Computed values

- Ag$_{2}$SnGeCl$_{6}$ (R3): DFT-LDA (remark: doubtful: it includes the strain energy of another functional's geometry) enthalpy of formation -0.8 eV/atom
- CsSiTe3 (P-1): r2SCAN+D3(BJ) (remark: doubtful: it includes the strain energy of another functional's geometry) enthalpy of formation -0.5 eV/atom
- AuAg$_{2}$Zn (P4/mmm): optB88-vdW enthalpy of formation -0.1 eV/atom
- MnAu$_{7}$ (I4/mmm): MACE-MPA-0 (machine-learned potential) (remark: doubtful) enthalpy of formation 0.0 eV/atom
- WV$_{3}$C$_{4}$ (P$\bar{6}$m2): r2SCAN+D3(BJ)-ATM enthalpy of formation -0.2 eV/atom
- NbW$_{3}$S$_{2}$Se$_{6}$ (P3m1): r2SCAN+D3(BJ)+SOC enthalpy of formation -0.8 eV/atom
- FePtRhGe (F$\bar{4}$3m): RPA@PBEsol (remark: doubtful: it includes the strain energy of another functional's geometry) enthalpy of formation -0.2 eV/atom
- Na$_{2}$CaO$_{2}$ (P$\bar{3}$m1): WC enthalpy of formation -1.9 eV/atom
- TaWGeSi$_{3}$ (P4mm): AM05 (remark: doubtful: it includes the strain energy of another functional's geometry) enthalpy of formation -0.4 eV/atom
- In$_{7}$P$_{3}$As$_{4}$ (R3m): r2SCAN meta-GGA enthalpy of formation -0.4 eV/atom
- In$_{3}$PAs$_{2}$ (P3m1): DFT-LDA enthalpy of formation -0.2 eV/atom
- barium oxide (F$\bar{4}$3m): r2SCAN+D3(BJ)-ATM enthalpy of formation -2.7 eV/atom [expt.: BaO (Fm-3m): formation enthalpy = -554 kJ/mol (298 K)]
- BaAlCuAs$_{2}$ (I$\bar{4}$m2): DFT (PBEsol) enthalpy of formation -0.7 eV/atom
- InGaAs$_{2}$ (R$\bar{3}$m): DFT (PBEsol) enthalpy of formation -0.1 eV/atom
- CuAuAgIn (I$\bar{4}$m2): HSE06 hybrid DFT enthalpy of formation -0.1 eV/atom
- NaBiZr$_{2}$O$_{6}$ (Imm2): MS2 (remark: doubtful: it includes the strain energy of another functional's geometry) enthalpy of formation -2.7 eV/atom
- Zr$_{2}$PdAs$_{3}$ (P$\bar{4}$m2): DFT (PBEsol) enthalpy of formation -0.9 eV/atom
- Mg$_{5}$Au$_{3}$ (Cmmm): HSE06 hybrid DFT enthalpy of formation -0.5 eV/atom
- Ti$_{4}$GePN$_{2}$ (P$\bar{6}$m2): r2SCAN-L enthalpy of formation -1.4 eV/atom
- Ca$_{3}$PBrI$_{2}$ (Pm): r2SCAN+SOC enthalpy of formation -1.8 eV/atom
- Fe$_{2}$NiPb (F$\bar{4}$3m): r2SCAN meta-GGA enthalpy of formation 0.3 eV/atom
- HgCd$_{2}$SSe$_{2}$ (P3m1): MS-B86bl enthalpy of formation -0.4 eV/atom
- Ba2MoCuN (P4/mmm): vdW-DF-cx enthalpy of formation -0.1 eV/atom
- Re$_{2}$GaC (P6$_{3}$/mmc): PET-OMat-S (machine-learned potential) enthalpy of formation 0.3 eV/atom
- Cs$_{2}$Li$_{3}$I$_{5}$ (C2/m): r2SCAN meta-GGA enthalpy of formation -1.7 eV/atom
- Sr$_{5}$Se$_{4}$Te (Immm): DFT (PBEsol) enthalpy of formation -2.0 eV/atom
- CrIn$_{4}$ (Im$\bar{3}$m): RPA@r2SCAN enthalpy of formation 0.0 eV/atom
- B$_{6}$P$_{2}$AsSb$_{3}$ (P3m1): r2SCAN meta-GGA enthalpy of formation 0.1 eV/atom
- Rb$_{2}$PbSe$_{2}$O$_{8}$ (R$\bar{3}$m): WC (remark: doubtful: it includes the strain energy of another functional's geometry) enthalpy of formation -1.2 eV/atom
- Mo$_{2}$Ge (P4/nmm): DFT (PBEsol) enthalpy of formation 0.0 eV/atom
- MgP$_{2}$ (Pna2$_{1}$): PET-OMat-S+D3(BJ) (machine-learned potential) enthalpy of formation -0.3 eV/atom
- NbPtZn (P$\bar{6}$m2): DFT (PBEsol) enthalpy of formation -0.5 eV/atom